elementary step MoO₂Br* → MoO₂* + Br* on β-Mo₂N(001) (Mo/N termination) by rev-vdW-DF2 (remark: the barrier may be too low, as DFT didn't follow the whole path) -> d(Mo–Br) at the transition state for the bond being cleaved 3.43 Å, rigid-slab imaginary frequency at the first-order saddle point, given as a positive number 57 1/cm, net Bader charge on the adsorbate in the activated complex -1.27 e, ZPVE correction to the forward barrier height -0.02 eV
amorphous SiO₂ with a surface OH concentration of 4.1 per nm², reaction O-H* + (O)2Sn(NMe2)2* → (O)3Sn(NMe2)* + HNMe2 (later ligand exchange; following O-H* + Sn(NMe2)4 → O-Sn(NMe2)3* + HNMe2 and then O-H* + O-Sn(NMe2)3* → (O)2Sn(NMe2)2* + HNMe2; the grafted Sn is bonded to two O of the surface), 1.45 nm² surface cell by r2SCAN+rVV10 (remark: may be largely strain; one patch of a glass that a learned potential made) -> d(Sn-O) of the new bond, product 1.99 Å
amorphous indium gallium zinc oxide with an atomic ratio of In:Ga:Zn = 5:1:6, In atom (bonded to 5 O; 3.74 Å from the defect) at an O vacancy (charge 0; the missing O was bonded to 1 In, 1 Ga and 1 Zn; nearest metals Zn at 1.5 Å, Ga at 1.7 Å, In at 2.7 Å, Zn at 3.2 Å and Zn at 3.4 Å) by r²SCAN (remark: such values missed their lab check, which had only other elements; a learned potential made the glass; it may ionize in a larger cell) -> ¹¹⁵In quadrupole coupling C_Q (eQV_zz/h) -252 MHz, asymmetry η_Q of the quadrupole coupling tensor 0.61
gaseous W(OSiH2OSiH2F)F5 by ωB97X-D3(BJ) -> μ 2.33 D